Relaxed structures from a DFT study of interstitial H in amorphous In-Ge oxide (In:Ge = 5:1)

They can include metastable forms and reference structures, such as a clean host or a free molecule. Learned potentials proposed many of the starting structures, and made any amorphous part.

A periodic cell (Ge10HIn50O95, charge +1), relaxed in r2SCAN:
156
Lattice="12.6658 0 0 0 12.6658 0 0 0 12.6658" pbc="T T T"
Ge 8.33 4.974 0.075
O 9.169 6.5 0.09
O 0.079 0.813 0.15
O 10.069 1.463 0.181
In 3.19 2.321 0.213
O 11.644 4.164 0.158
O 3.495 5.26 0.187
O 7.088 9.332 0.225
Ge 8.75 9.845 0.18
O 4.742 8.026 0.433
O 8.75 11.604 0.367
O 2.917 0.179 0.543
In 10.789 12.121 0.519
O 6.624 5.202 0.693
In 0.236 8.834 0.755
O 11.598 7.109 0.882
O 2.409 9.678 1.103
O 6.333 12.263 1.136
In 11.577 2.331 1.234
O 8.808 3.752 1.25
O 12.274 10.908 1.424
O 4.796 2.189 1.513
In 6.786 2.737 1.49
O 9.806 9.341 1.463
O 2.04 3.412 1.573
Ge 2.906 4.974 1.834
In 1.153 12.389 1.791
In 12.246 5.415 1.896
In 9.682 7.329 2.005
In 6.097 8.886 1.971
In 4.561 0.172 2.063
O 1.582 6.022 2.349
In 7.969 12.047 2.542
O 4.584 10.443 2.612
O 7.736 1.417 2.81
O 12.155 3.562 2.8
O 7.674 7.424 2.824
Ge 2.938 9.845 2.769
O 12.415 0.973 2.904
In 6.245 5.704 2.912
O 0.204 8.628 2.872
O 10.08 11.895 2.886
O 4.189 4.732 2.983
O 10.397 5.636 3.01
O 4.987 7.388 2.965
O 2.64 0.94 3.141
In 11.367 10.077 3.299
O 1.813 11.043 3.31
In 1.231 2.515 3.398
O 7.02 3.848 3.37
In 9.169 3.924 3.372
O 7.171 10.198 3.422
O 2.976 8.586 3.95
O 5.402 0.061 4.038
O 10.243 8.285 3.971
In 1.245 7.346 4.187
In 10.813 0.567 4.405
In 8.311 8.826 4.531
O 9.838 2.436 4.608
In 6.812 1.619 4.692
Ge 4.398 7.377 4.653
In 5.399 10.708 4.756
O 0.01 5.849 4.962
O 5.653 5.899 5.042
O 11.998 11.195 4.998
In 3.44 0.621 5.091
O 1.981 3.467 5.062
O 3.031 6.357 5.132
In 10.674 6.421 5.058
O 8.222 12.597 5.09
In 3.958 4.353 5.166
O 8.966 5.082 5.225
O 4.734 2.297 5.34
In 1.476 10.807 5.411
O 5.278 8.632 5.498
O 3.588 11.203 5.582
O 0.902 8.82 5.812
O 1.601 0.18 6.048
O 9.456 10.198 6.034
O 8.048 7.735 6.245
In 0.593 4.258 6.385
In 7.29 5.745 6.392
O 6.721 10.558 6.406
Ge 8.23 11.441 6.395
O 11.06 0.707 6.493
O 7.321 2.546 6.516
In 9.297 3.305 6.536
O 11.26 3.919 6.968
O 10.973 7.13 7.012
In 11.254 11.357 7.021
O 4.516 4.364 7.223
In 6.344 8.641 7.384
In 5.181 2.366 7.462
In 1.164 7.637 7.457
O 6.091 0.325 7.649
O 3.274 7.601 7.788
O 0.867 2.675 7.92
O 8.65 5.015 7.905
O 0.556 5.712 7.932
In 9.63 8.397 7.872
O 8.877 12.067 7.919
In 1.943 0.137 8.11
In 11.63 1.919 8.136
O 6.286 6.587 8.107
O 3.428 1.607 8.255
In 10.963 5.478 8.417
In 7.828 1.204 8.466
O 9.569 2.325 8.506
O 0.072 11.893 8.47
In 4.321 5.953 8.598
H 1.664 5.277 8.703
O 7.955 9.124 8.685
O 10.731 10.064 8.671
O 5.331 9.505 9.035
O 3.204 11.323 8.996
In 5.339 11.677 9.041
O 1.167 8.896 9.095
O 6.337 2.529 9.249
O 2.503 4.978 9.274
In 3.263 9.1 9.286
In 2.285 2.85 9.52
O 9.862 6.843 9.637
In 7.769 5.728 9.651
In 9.288 11.244 9.933
O 11.108 4.005 10.014
In 12.476 10.193 9.978
O 1.68 0.94 10.342
O 11.734 1.555 10.25
O 5.727 4.793 10.444
O 7.155 11.149 10.384
O 8.491 0.678 10.481
O 3.838 7.027 10.534
In 6.965 9.07 10.549
In 9.756 2.343 10.841
Ge 5.689 3.05 10.77
O 12.614 6.072 10.944
O 4.958 12.662 10.883
Ge 0.067 0.303 11.038
O 3.944 2.808 11.026
O 6.952 7.093 10.988
O 8.517 4.26 11.143
O 11.127 11.791 11.059
Ge 12.319 4.356 11.217
In 2.119 5.933 11.213
O 9.192 9.405 11.215
In 3.015 11.974 11.169
O 1.305 3.751 11.296
O 3.527 9.862 11.278
O 0.977 11.399 11.304
In 10.8 7.306 11.466
O 11.944 8.991 11.587
In 6.862 0.041 11.835
O 6.641 2.287 12.046
In 5.288 6.267 11.966
O 1.827 7.67 12.378
Ge 3.246 8.677 12.504

A periodic cell (Ge10HIn50O95, charge +1), relaxed in HSE06:
156
Lattice="12.6658 0 0 0 12.6658 0 0 0 12.6658" pbc="T T T"
O 0.092 0.801 0.128
O 11.661 4.165 0.143
Ge 8.319 4.965 0.071
O 9.187 6.472 0.088
O 10.112 1.471 0.161
In 3.249 2.288 0.242
O 3.492 5.285 0.194
O 7.1 9.347 0.234
Ge 8.758 9.859 0.188
O 4.741 8.03 0.429
O 8.789 11.608 0.41
In 10.815 12.13 0.48
O 2.928 0.163 0.561
O 6.628 5.234 0.681
In 0.225 8.83 0.759
O 11.598 7.105 0.885
O 2.404 9.656 1.11
O 6.37 12.28 1.139
In 11.621 2.331 1.202
O 8.784 3.743 1.248
O 12.263 10.926 1.427
In 6.798 2.715 1.515
O 9.808 9.322 1.453
O 4.822 2.15 1.553
O 2.085 3.392 1.563
Ge 2.903 4.972 1.828
In 1.151 12.395 1.807
In 12.234 5.412 1.888
In 9.677 7.32 1.993
In 6.106 8.885 1.964
In 4.586 0.134 2.066
O 1.567 5.995 2.346
O 4.585 10.439 2.598
In 7.991 12.05 2.557
O 12.189 3.556 2.757
O 7.681 7.429 2.812
Ge 2.944 9.843 2.764
O 12.422 0.984 2.902
O 7.713 1.406 2.859
In 6.243 5.71 2.902
O 0.191 8.635 2.869
O 4.176 4.747 2.987
O 10.386 5.627 3
O 5.017 7.397 2.973
O 10.077 11.882 2.96
O 2.628 0.94 3.151
O 7.024 3.874 3.34
In 11.367 10.083 3.306
O 1.817 11.036 3.299
In 1.249 2.529 3.39
In 9.152 3.927 3.374
O 7.172 10.196 3.425
O 2.979 8.559 3.905
O 5.388 0.038 4.044
O 10.234 8.284 3.965
In 1.244 7.347 4.177
In 10.824 0.59 4.407
In 8.31 8.818 4.51
O 9.852 2.455 4.609
Ge 4.405 7.367 4.647
In 6.791 1.563 4.736
In 5.407 10.688 4.761
O 12.659 5.869 4.944
O 5.652 5.897 5.037
In 10.663 6.421 5.041
O 12.02 11.158 5.018
In 3.437 0.593 5.077
O 1.958 3.502 5.053
O 3.038 6.362 5.131
O 8.191 12.577 5.125
In 3.948 4.351 5.169
O 8.952 5.09 5.221
O 4.716 2.272 5.362
In 1.483 10.792 5.4
O 5.254 8.628 5.507
O 3.585 11.177 5.531
O 0.952 8.803 5.812
O 1.637 0.143 6.077
O 9.452 10.192 6.065
O 8.011 7.761 6.223
In 0.574 4.295 6.38
In 7.289 5.78 6.387
O 6.707 10.556 6.421
Ge 8.222 11.423 6.422
O 11.083 0.694 6.487
O 7.321 2.519 6.524
In 9.274 3.329 6.533
O 11.238 3.947 6.957
O 10.899 7.121 6.99
In 11.281 11.357 7.021
O 4.506 4.358 7.218
In 6.325 8.643 7.391
In 5.148 2.36 7.48
In 1.223 7.649 7.462
O 6.067 0.332 7.689
O 3.305 7.609 7.816
In 9.624 8.437 7.842
O 0.836 2.736 7.92
O 8.618 5.025 7.901
O 0.545 5.754 7.908
O 8.845 12.072 7.939
In 1.962 0.104 8.128
In 11.621 1.952 8.108
O 6.275 6.592 8.099
O 3.389 1.624 8.262
In 10.953 5.499 8.402
In 7.812 1.221 8.463
O 9.563 2.324 8.484
O 0.1 11.853 8.461
In 4.327 5.945 8.595
H 1.683 5.281 8.705
O 7.948 9.101 8.677
O 10.729 10.081 8.669
O 3.226 11.321 9.016
O 1.192 8.905 9.092
O 5.343 9.514 9.055
In 5.351 11.673 9.074
O 6.304 2.519 9.261
O 2.501 4.982 9.266
In 3.282 9.101 9.308
In 2.253 2.85 9.519
O 9.876 6.842 9.644
In 7.777 5.741 9.653
In 9.293 11.271 9.935
O 11.102 4.014 10.008
In 12.482 10.177 9.97
O 11.73 1.541 10.211
O 1.675 0.933 10.328
O 7.168 11.161 10.397
O 8.482 0.704 10.483
O 5.723 4.794 10.453
O 3.833 7.008 10.539
In 6.998 9.081 10.545
In 9.769 2.344 10.821
Ge 5.676 3.059 10.779
O 12.617 6.08 10.945
O 4.949 12.631 10.914
Ge 0.068 0.304 11.01
O 3.935 2.806 11.049
O 6.948 7.105 10.969
O 11.13 11.801 11.042
O 8.504 4.257 11.14
Ge 12.312 4.371 11.201
In 2.122 5.929 11.219
O 9.186 9.45 11.217
In 3.004 11.961 11.18
O 1.289 3.77 11.264
O 3.501 9.85 11.29
O 0.97 11.403 11.276
In 10.817 7.292 11.466
O 11.944 8.986 11.587
In 6.854 0.055 11.834
In 5.294 6.28 11.958
O 6.606 2.293 12.064
O 1.823 7.663 12.381
Ge 3.237 8.665 12.514

A periodic cell (Ge10HIn50O95, charge +1), relaxed in r2SCAN:
156
Lattice="12.6658 0 0 0 12.6658 0 0 0 12.6658" pbc="T T T"
Ge 8.325 4.989 0.093
O 9.164 6.514 0.101
O 0.08 0.81 0.19
O 10.064 1.472 0.211
In 3.222 2.297 0.248
O 11.637 4.175 0.185
O 3.512 5.226 0.225
O 7.105 9.338 0.222
Ge 8.766 9.854 0.182
O 8.76 11.612 0.379
O 4.755 8.046 0.454
In 10.798 12.129 0.534
O 2.924 0.164 0.567
O 6.626 5.213 0.725
In 0.274 8.834 0.776
O 11.6 7.113 0.9
O 2.448 9.618 1.021
O 6.338 12.262 1.137
In 11.582 2.337 1.254
O 8.81 3.768 1.264
O 12.282 10.906 1.438
In 6.796 2.733 1.51
O 9.81 9.344 1.472
O 4.811 2.165 1.56
O 2.053 3.386 1.596
In 1.159 12.386 1.824
Ge 2.917 4.946 1.867
In 12.259 5.422 1.909
In 9.701 7.335 2.023
In 6.099 8.891 1.961
In 4.564 0.138 2.081
O 1.595 5.986 2.399
In 7.972 12.04 2.541
O 4.598 10.436 2.604
Ge 2.956 9.79 2.677
O 7.746 1.407 2.817
O 12.167 3.569 2.818
O 7.698 7.424 2.842
O 12.411 0.974 2.925
In 6.273 5.703 2.941
O 0.216 8.611 2.89
O 10.084 11.88 2.897
O 4.207 4.718 3.011
O 10.426 5.651 3.039
O 5.02 7.38 2.976
O 2.634 0.931 3.167
In 11.388 10.069 3.311
O 1.862 11.004 3.274
In 1.23 2.51 3.43
O 7.038 3.842 3.393
In 9.185 3.957 3.387
O 7.179 10.192 3.429
O 3.005 8.58 3.921
O 10.259 8.288 3.999
O 5.41 0.057 4.05
In 1.278 7.338 4.206
In 10.785 0.581 4.379
In 8.323 8.825 4.542
O 9.832 2.452 4.6
In 6.826 1.627 4.702
Ge 4.416 7.38 4.653
In 5.4 10.694 4.748
O 0.043 5.866 5.036
O 12.047 11.167 5.009
In 3.461 0.613 5.103
O 1.984 3.462 5.097
O 5.681 5.901 5.061
In 10.707 6.429 5.096
O 8.224 12.606 5.092
In 3.962 4.353 5.171
O 3.061 6.363 5.156
O 8.997 5.096 5.255
O 4.75 2.298 5.353
In 1.526 10.78 5.378
O 5.278 8.632 5.522
O 3.614 11.2 5.613
O 0.951 8.801 5.811
O 1.612 0.162 6.046
O 9.465 10.217 6.048
O 8.074 7.747 6.274
O 11 0.708 6.445
In 0.6 4.24 6.439
In 7.314 5.752 6.41
O 6.725 10.572 6.405
Ge 8.233 11.457 6.402
O 7.347 2.555 6.534
In 9.341 3.285 6.549
O 11.268 3.948 6.987
In 11.267 11.374 6.994
O 11.034 7.164 7.06
O 4.505 4.371 7.223
In 6.36 8.669 7.396
In 5.182 2.384 7.474
In 1.062 7.638 7.483
O 6.08 0.36 7.669
O 8.648 5.017 7.934
O 3.191 7.577 7.898
In 9.647 8.42 7.897
O 8.847 12.087 7.936
O 0.853 2.646 7.964
O 0.588 5.688 8.006
In 1.92 0.219 8.108
O 6.273 6.61 8.119
In 11.659 1.756 8.183
O 3.426 1.658 8.281
In 10.944 5.471 8.443
In 7.824 1.241 8.472
O 9.614 2.291 8.514
O 12.6 12.217 8.505
In 4.324 5.953 8.581
O 7.961 9.144 8.705
O 10.748 10.117 8.662
H 1.685 5.328 8.756
O 1.094 9.081 8.97
O 5.304 9.536 9.022
O 3.175 11.396 8.981
In 5.323 11.707 9.048
In 3.201 9.205 9.218
O 6.339 2.588 9.262
O 2.548 5.027 9.343
In 2.282 2.882 9.558
O 9.851 6.873 9.647
In 7.772 5.768 9.667
In 9.264 11.278 9.937
In 12.411 10.238 10.033
O 11.011 4.05 10.072
O 1.701 0.983 10.408
O 11.758 1.659 10.351
O 5.641 4.85 10.437
O 7.136 11.172 10.39
O 8.465 0.711 10.496
In 6.95 9.097 10.564
Ge 5.669 3.098 10.778
O 3.732 7.199 10.793
O 4.939 0.002 10.899
In 9.742 2.36 10.867
O 12.572 6.074 10.931
O 6.924 7.116 10.99
Ge 0.076 0.358 11.063
O 3.933 2.823 11.056
O 11.102 11.834 11.058
O 8.451 4.278 11.157
Ge 12.27 4.361 11.228
O 9.198 9.436 11.208
O 3.431 9.862 11.228
In 2.999 11.973 11.194
O 1.266 3.779 11.304
In 2.082 5.891 11.289
O 0.949 11.434 11.289
In 10.805 7.309 11.486
O 11.95 8.994 11.613
In 6.842 0.065 11.842
In 5.296 6.278 12.026
O 6.608 2.322 12.059
Ge 3.258 8.525 12.335
O 1.767 7.587 12.471

A periodic cell (Ge10HIn50O95, charge +1), relaxed in HSE06:
156
Lattice="12.6658 0 0 0 12.6658 0 0 0 12.6658" pbc="T T T"
Ge 8.297 4.985 0.084
O 9.175 6.486 0.099
O 0.095 0.781 0.169
O 10.106 1.475 0.197
O 11.655 4.169 0.173
O 3.502 5.25 0.229
O 7.119 9.353 0.226
Ge 8.777 9.866 0.189
In 3.268 2.266 0.27
O 8.805 11.612 0.427
O 4.75 8.05 0.465
In 10.83 12.131 0.5
O 2.931 0.147 0.585
O 6.618 5.258 0.708
In 0.263 8.816 0.797
O 11.598 7.096 0.913
O 2.439 9.598 1.03
O 6.378 12.292 1.126
In 11.632 2.33 1.218
O 8.768 3.76 1.253
In 6.801 2.701 1.53
O 9.813 9.317 1.459
O 12.272 10.916 1.45
O 4.829 2.124 1.589
O 2.09 3.364 1.587
In 1.156 12.384 1.849
Ge 2.908 4.942 1.859
In 12.247 5.411 1.917
In 6.106 8.886 1.949
In 9.698 7.321 2.016
In 4.59 0.098 2.075
O 1.579 5.959 2.396
In 7.993 12.037 2.544
O 4.606 10.43 2.588
Ge 2.968 9.784 2.669
O 12.196 3.551 2.778
O 7.701 7.422 2.825
O 12.407 0.977 2.921
O 7.73 1.392 2.862
In 6.262 5.706 2.929
O 0.207 8.615 2.899
O 4.189 4.731 3.013
O 10.408 5.631 3.03
O 5.051 7.39 2.99
O 10.079 11.856 2.977
O 2.614 0.931 3.178
In 11.388 10.065 3.33
O 1.882 10.998 3.269
In 1.239 2.518 3.427
O 7.025 3.858 3.357
In 9.15 3.962 3.382
O 7.183 10.189 3.426
O 3.01 8.552 3.881
O 5.402 0.033 4.045
O 10.248 8.279 3.994
In 1.28 7.336 4.201
In 10.76 0.623 4.364
In 8.317 8.806 4.509
O 9.832 2.483 4.598
In 6.809 1.573 4.742
Ge 4.425 7.37 4.653
In 5.417 10.676 4.749
O 0.026 5.878 4.996
O 12.097 11.08 5.044
In 3.457 0.582 5.086
O 1.956 3.49 5.092
O 5.677 5.898 5.057
In 10.695 6.406 5.09
O 8.202 12.589 5.13
In 3.946 4.343 5.164
O 8.961 5.109 5.237
O 3.07 6.365 5.161
O 4.734 2.266 5.37
In 1.554 10.747 5.37
O 5.253 8.629 5.535
O 3.626 11.178 5.573
O 1.033 8.769 5.826
O 1.653 0.112 6.077
O 9.471 10.212 6.091
O 8.031 7.779 6.248
O 11.018 0.681 6.41
In 0.574 4.282 6.431
In 7.313 5.788 6.401
O 6.72 10.572 6.418
Ge 8.233 11.442 6.431
O 7.355 2.525 6.542
In 9.328 3.315 6.547
O 11.23 4.051 6.924
O 10.953 7.167 7.031
In 11.307 11.37 6.978
O 4.498 4.352 7.203
In 6.344 8.674 7.403
In 5.147 2.367 7.487
In 1.16 7.647 7.503
O 6.058 0.371 7.713
In 9.644 8.482 7.838
O 8.618 5.028 7.925
O 0.79 2.729 7.973
O 0.585 5.737 7.982
O 3.249 7.574 7.958
O 8.814 12.096 7.961
In 1.947 0.177 8.124
O 6.273 6.617 8.108
In 11.671 1.716 8.164
O 3.371 1.686 8.274
In 10.944 5.505 8.425
In 7.816 1.272 8.463
O 9.637 2.28 8.475
O 12.602 12.274 8.485
In 4.356 5.913 8.562
O 7.962 9.123 8.697
O 10.772 10.142 8.654
H 1.739 5.332 8.775
O 1.127 9.095 8.977
O 5.325 9.549 9.046
O 3.2 11.388 9
In 5.339 11.704 9.079
O 6.303 2.592 9.268
O 2.561 5.037 9.35
In 3.232 9.201 9.266
In 2.236 2.881 9.557
In 7.812 5.809 9.663
O 9.865 6.872 9.66
In 9.272 11.313 9.937
O 10.998 4.065 10.068
In 12.403 10.19 10.051
O 11.756 1.652 10.337
O 1.698 0.975 10.4
O 5.587 4.866 10.435
O 7.154 11.194 10.402
O 8.457 0.753 10.495
In 6.991 9.115 10.561
Ge 5.639 3.12 10.778
O 3.702 7.232 10.847
In 9.761 2.368 10.851
O 12.573 6.079 10.935
O 4.929 12.644 10.922
Ge 0.077 0.35 11.032
O 6.911 7.132 10.961
O 11.106 11.833 11.04
O 3.913 2.811 11.07
O 8.423 4.289 11.146
Ge 12.26 4.372 11.213
O 9.191 9.488 11.205
O 0.941 11.429 11.236
In 2.99 11.963 11.209
O 1.249 3.8 11.272
In 2.078 5.894 11.305
O 3.413 9.864 11.259
In 10.816 7.277 11.499
O 11.932 8.978 11.636
In 6.831 0.097 11.828
In 5.296 6.303 12.017
O 6.562 2.346 12.068
Ge 3.246 8.509 12.346
O 1.748 7.585 12.488

A periodic cell (Ge10HIn50O95, charge +1), relaxed in r2SCAN:
156
Lattice="12.6658 0 0 0 12.6658 0 0 0 12.6658" pbc="T T T"
Ge 8.309 4.988 0.094
O 0.059 0.729 0.162
In 3.095 2.359 0.153
O 3.541 5.221 0.198
O 9.196 6.486 0.161
O 7.072 9.333 0.164
Ge 8.743 9.764 0.199
O 8.782 11.507 0.313
O 2.884 0.188 0.531
O 9.985 1.298 0.511
O 4.724 8.044 0.476
In 10.812 12.03 0.619
O 6.629 5.25 0.715
In 0.269 8.75 0.845
O 2.407 9.556 1.044
O 11.693 6.928 1.086
O 6.366 12.328 1.115
In 11.632 2.313 1.186
O 8.761 3.699 1.199
O 4.746 2.179 1.426
O 9.845 9.238 1.399
In 6.723 2.714 1.479
O 12.295 10.838 1.483
O 2.074 3.442 1.62
In 1.156 12.365 1.806
Ge 2.963 4.989 1.856
In 6.058 8.91 1.931
In 4.541 0.182 2.029
In 9.717 7.269 2.084
O 1.765 6.132 2.415
In 12.386 5.574 2.505
In 7.982 12.085 2.531
O 4.591 10.483 2.551
O 12.225 3.563 2.666
Ge 2.963 9.814 2.669
O 7.729 1.446 2.817
O 7.662 7.447 2.783
O 12.439 0.973 2.912
In 6.261 5.729 2.939
O 10.08 11.82 2.926
O 4.243 4.718 3.006
O 4.994 7.405 2.976
O 0.212 8.612 2.954
O 10.305 5.56 3.116
O 2.646 0.936 3.159
O 6.949 3.829 3.33
In 9.075 3.863 3.327
O 1.868 11.023 3.281
In 1.254 2.508 3.41
In 11.38 10.034 3.403
O 7.166 10.218 3.386
O 5.401 0.084 4.003
O 10.219 8.27 4.003
O 3.047 8.676 3.979
In 1.338 7.466 4.313
In 10.841 0.578 4.37
O 9.874 2.441 4.528
In 8.264 8.793 4.467
In 6.783 1.657 4.689
O 12.65 5.925 4.654
Ge 4.436 7.406 4.664
In 5.41 10.734 4.724
In 3.459 0.629 5.102
O 1.935 3.546 5.063
In 3.941 4.386 5.141
O 5.66 5.946 5.052
O 12.045 11.181 5.064
O 8.198 12.638 5.071
O 8.784 5.046 5.2
In 10.624 6.235 5.201
O 3.064 6.423 5.206
O 4.715 2.321 5.322
In 1.552 10.812 5.393
O 5.297 8.681 5.497
O 3.644 11.244 5.63
O 0.998 8.865 5.91
O 1.603 0.173 6.051
O 9.443 10.265 6.066
O 7.994 7.779 6.217
O 11.084 0.818 6.423
In 9.373 3.311 6.44
O 6.707 10.614 6.427
Ge 8.2 11.519 6.398
O 7.318 2.642 6.484
In 0.6 4.26 6.486
O 11.173 4.408 6.542
In 7.255 5.748 6.459
O 10.925 7.298 6.989
In 11.281 11.519 7.056
O 4.513 4.393 7.171
In 5.21 2.429 7.433
In 6.308 8.674 7.383
O 6.151 0.42 7.617
In 1.187 7.664 7.566
In 9.58 8.655 7.631
O 0.471 5.81 7.849
O 0.857 2.64 7.918
O 3.285 7.676 7.911
O 8.879 12.166 7.906
O 8.697 5.177 7.953
In 1.854 0.286 8.115
O 6.219 6.632 8.13
O 3.468 1.627 8.231
In 11.629 1.857 8.324
O 9.622 2.39 8.305
In 10.95 5.647 8.373
In 7.872 1.357 8.46
In 4.286 5.944 8.568
O 12.51 12.416 8.614
O 7.93 8.994 8.725
O 10.741 10.191 8.685
In 5.248 11.824 8.939
O 5.294 9.654 8.992
O 3.126 11.426 8.952
O 1.095 9.052 9.097
O 6.341 2.607 9.242
In 3.209 9.254 9.282
In 2.396 2.925 9.493
O 11.44 3.939 9.481
O 2.771 4.962 9.513
In 7.861 5.909 9.692
O 9.955 6.875 9.881
In 9.305 11.446 9.916
In 12.321 10.054 10.182
O 1.668 0.96 10.348
O 7.221 11.233 10.341
O 8.537 0.813 10.494
O 11.666 1.672 10.497
O 5.771 4.869 10.504
In 6.793 9.193 10.506
Ge 5.725 3.124 10.781
O 3.75 7.298 10.823
H 9.477 8.616 10.758
O 4.944 12.617 10.861
Ge 0.04 0.289 11.001
O 4.021 2.737 11.024
Ge 12.344 3.977 10.971
O 6.937 7.221 10.999
O 8.544 4.319 11.147
O 0.003 5.738 11.065
O 9.148 9.467 11.125
O 11.089 11.767 11.097
O 0.923 11.37 11.24
In 2.971 11.993 11.172
In 9.678 2.373 11.322
In 2.117 5.833 11.267
O 3.479 9.913 11.282
O 1.343 3.513 11.357
In 11.042 6.859 11.697
O 11.793 8.805 11.732
In 6.831 0.072 11.802
O 6.717 2.32 12.021
In 5.315 6.316 12.005
O 11.195 3.704 12.286
Ge 3.239 8.507 12.307
O 1.714 7.606 12.365

A periodic cell (Ge10HIn50O95, charge +1), relaxed in HSE06:
156
Lattice="12.6658 0 0 0 12.6658 0 0 0 12.6658" pbc="T T T"
Ge 8.303 4.977 0.099
O 0.071 0.724 0.155
In 3.179 2.312 0.21
O 3.543 5.246 0.204
O 9.214 6.454 0.17
O 7.093 9.327 0.164
Ge 8.757 9.763 0.194
O 8.817 11.495 0.353
O 10.02 1.297 0.513
O 4.729 8.055 0.469
O 2.9 0.167 0.55
In 10.835 12.032 0.607
O 6.637 5.28 0.708
In 0.276 8.742 0.854
O 2.409 9.539 1.045
O 11.693 6.931 1.092
O 6.397 12.315 1.103
In 11.666 2.318 1.154
O 8.747 3.693 1.21
O 9.852 9.215 1.38
O 4.79 2.124 1.486
In 6.751 2.683 1.501
O 12.297 10.857 1.498
O 2.124 3.42 1.608
Ge 2.965 4.987 1.848
In 1.155 12.38 1.838
In 6.065 8.908 1.913
In 4.575 0.123 2.029
In 9.72 7.266 2.079
O 1.758 6.1 2.42
In 12.379 5.588 2.511
O 4.597 10.474 2.534
In 8.004 12.072 2.523
O 12.268 3.578 2.605
Ge 2.97 9.809 2.658
O 7.673 7.439 2.775
O 12.435 0.997 2.915
O 7.708 1.415 2.85
In 6.259 5.726 2.927
O 4.236 4.728 3.007
O 5.029 7.412 2.978
O 0.223 8.621 2.952
O 10.083 11.819 2.97
O 10.3 5.566 3.124
O 2.622 0.945 3.162
O 6.958 3.842 3.308
In 9.063 3.89 3.335
O 1.892 11.023 3.275
In 1.259 2.529 3.403
In 11.396 10.035 3.413
O 7.168 10.211 3.379
O 3.059 8.652 3.94
O 5.39 0.06 4.003
O 10.211 8.29 3.993
In 1.352 7.464 4.306
In 10.818 0.613 4.352
In 8.255 8.773 4.433
O 9.871 2.472 4.522
O 12.634 5.961 4.632
In 6.766 1.614 4.716
Ge 4.453 7.398 4.655
In 5.425 10.718 4.727
O 5.67 5.949 5.044
In 3.453 0.602 5.076
O 1.903 3.574 5.06
In 3.927 4.379 5.131
O 12.097 11.115 5.083
O 8.177 12.636 5.097
O 8.778 5.065 5.211
In 10.628 6.238 5.203
O 3.083 6.423 5.194
O 4.694 2.293 5.334
In 1.577 10.788 5.388
O 5.281 8.678 5.506
O 3.653 11.224 5.591
O 1.057 8.839 5.912
O 1.643 0.137 6.075
O 9.469 10.301 6.095
O 7.98 7.819 6.201
O 11.083 0.778 6.387
In 9.352 3.331 6.429
O 6.719 10.611 6.421
Ge 8.205 11.522 6.417
O 7.308 2.616 6.486
In 0.581 4.255 6.508
O 11.159 4.426 6.531
In 7.262 5.798 6.455
O 10.865 7.295 6.991
In 11.319 11.502 7.029
O 4.493 4.383 7.148
In 5.179 2.424 7.441
In 6.3 8.688 7.386
O 6.117 0.428 7.65
In 1.199 7.67 7.58
In 9.573 8.698 7.611
O 0.446 5.835 7.823
O 0.824 2.66 7.929
O 3.275 7.679 7.947
O 8.826 12.177 7.935
O 8.665 5.188 7.96
In 1.862 0.289 8.126
O 6.193 6.646 8.105
O 9.623 2.369 8.248
O 3.436 1.66 8.259
In 11.618 1.832 8.304
In 10.923 5.657 8.366
In 7.853 1.379 8.454
In 4.274 5.936 8.526
O 12.516 12.432 8.576
O 7.928 8.991 8.712
O 10.747 10.213 8.681
O 5.298 9.669 9.003
O 3.128 11.432 8.959
In 5.236 11.826 8.959
O 1.092 9.071 9.086
O 6.309 2.601 9.252
In 3.205 9.266 9.291
In 2.372 2.934 9.52
O 11.407 3.955 9.474
O 2.795 4.964 9.524
In 7.868 5.902 9.71
O 9.95 6.855 9.904
In 9.311 11.476 9.916
In 12.315 10.051 10.181
O 1.66 0.96 10.354
O 7.247 11.232 10.379
O 8.525 0.84 10.495
O 11.643 1.647 10.469
O 5.782 4.865 10.527
In 6.816 9.199 10.492
Ge 5.715 3.129 10.793
O 3.739 7.302 10.848
H 9.474 8.62 10.755
Ge 12.32 4.025 10.944
O 4.932 12.588 10.879
Ge 0.038 0.3 10.996
O 6.927 7.229 10.972
O 4.014 2.746 11.066
O 12.658 5.771 11.059
O 9.165 9.472 11.125
O 11.083 11.768 11.096
O 8.533 4.301 11.161
O 0.906 11.382 11.209
In 2.952 11.984 11.18
In 9.696 2.36 11.327
O 1.302 3.546 11.313
In 2.118 5.829 11.27
O 3.433 9.904 11.283
In 11.041 6.88 11.706
O 11.816 8.809 11.738
In 6.817 0.082 11.794
O 6.679 2.313 12.041
In 5.318 6.329 11.997
O 11.197 3.689 12.259
Ge 3.234 8.493 12.307
O 1.716 7.589 12.385
